When an ordered monolayer of the phosphonic acid C6H7O3P (R-PO(OH)2 → RPO3* + H2, R = phenyl) on unfunctionalized TiN(100) (3.2 molecules/nm², 2 per cell) is calculated with optB88-vdW on rev-vdW-DF2 geometries (remark: not checked against measurements; noisy by about 0.05 eV), the substrate workfunction (WF) before SAM deposition is 3.19 eV. When an ordered monolayer of the phosphonic acid C4H11O3P (R-PO(OH)2 → RPO3H* + ½ H2, R = butyl) on (110) face of bare molybdenum (4.09 molecules/nm², 2 per cell) is calculated with optB88-vdW on rev-vdW-DF2 geometries (remark: not checked against measurements; noisy by about 0.05 eV), the substrate workfunction (WF) before SAM deposition is 4.85 eV. We ran optB88-vdW on rev-vdW-DF2 geometries on an ordered monolayer of the phosphonic acid C8H19O3P (R-PO(OH)2 → RPO3H* + ½ H2, R = octyl) on bare Ta(110) (4.35 molecules per nm², 1 per cell) (remark: not checked against measurements; noisy by about 0.05 eV) and found that its substrate workfunction (WF) before SAM deposition is 4.99 eV. We ran r2SCAN+rVV10 on rev-vdW-DF2 geometries on an ordered monolayer of the thiol C8H18S (R-SH → RS* + ½ H2, R = octyl) on (111) face of bare silver (5.56 molecules/nm², 2 per cell) (remark: not checked against measurements) and found that its substrate workfunction (WF) before SAM deposition is 4.53 eV. When an ordered monolayer of the phosphonic acid C4H11O3P (R-PO(OH)2 → RPO3* + H2, R = butyl) on (110) face of bare tungsten (4.04 molecules/nm², 2 per cell) is calculated with optB88-vdW on rev-vdW-DF2 geometries (remark: not checked against measurements; noisy by about 0.05 eV), the substrate workfunction (WF) before SAM deposition is 5.07 eV. When an ordered monolayer of the thiol C18H38S (R-SH → RS* + ½ H2, R = octadecyl) on bare Cu(111) (5.21 molecules per nm², 2 per cell) is calculated with optB88-vdW on rev-vdW-DF2 geometries (remark: not checked against measurements; noisy by about 0.05 eV), the substrate workfunction (WF) before SAM deposition is 5.11 eV. We ran rev-vdW-DF2 on an ordered monolayer of the thiol C11H25NS (R-SH → RS* + ½ H2, R = 11-aminoundecyl) on (111) face of bare gold (4.58 molecules/nm², 1 per cell) (remark: not checked against measurements; without the herringbone reconstruction) and found that its substrate workfunction (WF) before SAM deposition is 5.44 eV. We ran optB88-vdW on rev-vdW-DF2 geometries on an ordered monolayer of the thiol C6H6S (R-SH → RS* + ½ H2, R = phenyl) on (111) face of bare platinum (5 molecules/nm², 2 per cell) (remark: not checked against measurements; noisy by about 0.05 eV) and found that its substrate workfunction (WF) before SAM deposition is 5.98 eV.